First-principles data

* gas-phase reaction HfCl4 + HOSiH2OSiH2OH → Hf(OSiH2OSiH2OH)Cl3 + HCl, second reactant: a molecular model of a pair of neighbouring silanols; surface modeled: silica: ωB97M-V//ωB97X-D3(BJ) (remark: another of the model's groups binds in the highest saddle, which may lie too low) κ_Eckart (highest TS, 100 °C) 1, κ_Eckart (highest TS, 200 °C) 1, κ_Eckart (highest TS, 300 °C) 1, κ_Eckart (highest TS, 400 °C) 1
* C15 Os2La (space group Fd-3m, cubic), relaxed using the r2SCAN functional: HSE06 + Boltzmann transport with a constant mean free path (remark: the same calculation in r2SCAN missed its lab check) low-field ordinary Hall constant at 295 K (positive if hole-like) 2.22 ×10⁻¹⁰ m³/C
* the gas-phase dissociation BMe2(SiCl3) → BMe2 + SiCl3: ωB97M-V//ωB97X-D3(BJ) (remark: not checked against measurements) ΔE_diss(0 K) 3.91 eV
* elementary step SiH2I2* → SiH2I* + I* on Si-terminated MoSi2(10-11) (hexagonal phase): rev-vdW-DF2 (remark: not checked against measurements; the surface itself rearranges) reaction energy relative to isolated adsorbed species, without coadsorbate interactions -1.32 eV
* polar orthorhombic (Pca21) HfO2 with Be on 3.12% of the cation sites and compensating vacancies on 1.56% of the O sites, single-domain (111) epitaxial film at 0% in-plane biaxial strain, single Hf31BeO63 SQS, 1 ∥ long axis, 3 ∥ polarization defined relative to the fluorite phase: LDA (remark: not checked against measurements) second-order elastic constant C44 91 GPa, second-order elastic constant C55 93 GPa, second-order elastic constant C66 131 GPa
* β-Si3N4, H–C defect pair (H_i–C_Si), charge -1, Cs symmetry, atom: the defect's C, with 1 H and 3 N as neighbours: r2SCAN (remark: the defect has a further local mode, which wasn't calculated) largest principal self-force constant with all other atoms frozen 53.4 eV/Å², on-site IFC (intermediate axis, other atoms fixed) 33.9 eV/Å², on-site force constant along the softest direction (all other atoms fixed) 22.6 eV/Å²
* CHCHO* → HCO* + CH* on Mo(110): harmonic transition-state theory on RPBE//rev-vdW-DF2 lg(k_fwd/s⁻¹) at 200 °C 6.1, lg(k_fwd/s⁻¹) at 300 °C 7.3, lg(k_fwd/s⁻¹) at 400 °C 8.1, log10 kb (s⁻¹ per site, unit coverages) at 300 °C 1.6
* SiHOC(CH3)(CHC(CH3)(O)) adsorbed on Si-terminated MnP-type RhSi(011) (axes b < a < c): RPBE//rev-vdW-DF2 (remark: the same calculation in rev-vdW-DF2 missed its lab check) energy of formation from CH4(g), H2O(g), SiH4(g) and H2(g) 4.65 eV
* Hf2Si (space group I4/mcm), Hf on Si's site paired with interstitial Si, lowest such form found: RPBE + dilute-defect thermodynamics with r2SCAN vibrations (remark: not checked against measurements) base-10 logarithm of the equilibrium number of defects per lattice site at 400 °C in the stoichiometric compound -49.7, log10 of the equilibrium defect concentration per lattice site at 400 °C with 0.2 at.% excess Hf -42.4, log10 of the equilibrium defect concentration per lattice site at 400 °C with 0.2 at.% excess Si -54.6
* Al,Ge-codoped polar orthorhombic (Pca2_1) HfO2 with Al on 12.5% and Ge on 6.25% of the cation sites and compensating vacancies on 3.12% of the O sites, fully relaxed Hf26Al4Ge2O62 supercell, one special quasi-random structure: r2SCAN (remark: not checked against measurements; the polar phase is strongly distorted) tr(ε∞)/3 4.45
* Ga2O3 in the amorphous state, Ga atom (neighbours O at 1.91, 1.92, 1.94, 2.04 and 2.10 Å; nearest metal Ga at 2.98 Å; 4.47 Å from the defect) at an O vacancy (charge +1; the missing O was bonded to 3 Ga; nearest metals Ga at 1.7 Å, Ga at 2.0 Å, Ga at 2.8 Å, Ga at 3.1 Å and Ga at 3.4 Å): LAK on r2SCAN geometries (remark: not checked against measurements; a learned potential made the glass; it may ionize in a larger cell; the isotropic part lacks core polarization; this form is never the stable one in HSE06) isotropic hyperfine coupling a_iso of gallium-69 452 MHz, principal hyperfine parameter Aii(⁶⁹Ga), smallest by absolute value 442 MHz, principal ⁶⁹Ga hyperfine coupling constant of intermediate magnitude 442 MHz, largest-magnitude ⁶⁹Ga A-tensor principal component 470 MHz
* reaction Ni(acac)2(g) + AlI3(g) + 5/2 H2(g) → NiAl(s) + 2 CH3CCC(CH3)O(g) + 2 H2O(g) + 3 HI(g), acac: acetylacetonate: ωB97M(2) with measured sublimation enthalpies and rev-vdW-DF2's formation energy of the solid (remark: the same calculation in ωB97M-V missed its lab check) enthalpy of reaction at 298 K 5.37 eV
* monoclinic HfO2 (space group P21/c), interstitial Au, charge 0, spin 1/2, about C1 symmetry, nucleus: O with 4 Hf at 2.13 to 2.33 Å, 2.95 Å from the atom with the most spin: HSE06 (remark: this charge is never the stable one) oxygen-17 hyperfine interaction tensor eigenvalue closest to zero -7.46 MHz, intermediate-magnitude principal value of the ¹⁷O hyperfine tensor -7.55 MHz, ¹⁷O A-tensor eigenvalue of largest magnitude -22.7 MHz, core-polarization contribution to the ¹⁷O isotropic hyperfine coupling constant 3.89 MHz
* gaseous Ti(OtBu)⁺, triplet, rearranged, cation of: (tert-butoxo)titanium: B2GP-PLYP-D3(BJ)//ωB97X-D3(BJ) (remark: the singlet is spin-contaminated, so the true gap is probably about twice this) singlet–triplet electronic energy gap (ES − ET) 0.45 eV
* substitutional N at the O site in a-InGaZnO with In:Ga:Zn = 1:4:1, in place of an O atom that had three Ga nearest neighbors at 1.85, 1.91 and 2.01 Å: DD-PBE0 (remark: a learned potential made the glass; not checked against measurements, and a related check on crystals missed; one site in one model) ΔE for filling V_O with ½N2 (q = 0 → -1, EF = E_CBM, negative if favorable) -0.78 eV, ΔE for filling V_O with ½N2 (q = +2 → -1, EF = E_CBM, negative if favorable) -1.70 eV
* rutile TiO2 with 2 Al for Ti and 1 O vacancy in 8 formula units, lowest arrangement found, (110) film strained 50% of the way to the lattice of RuO2, space group Cm, the ideal rutile cell's axes a ≤ b, single domain at 0 K and fixed strain: r2SCAN+rVV10 with PBEsol's Born charges and ε∞ (remark: this method missed its lab check; undoped rutile TiO2 comes out much too soft) secant permittivity along the film normal between ±1 MV/cm 32.0, out-of-plane induced polarization at 1 MV/cm (stiffer sense) 2.59 μC/cm2, volumetric energy storage density (ESD) at 1 MV/cm across the film thickness in the stiffer bias polarity 1.27 J/cm³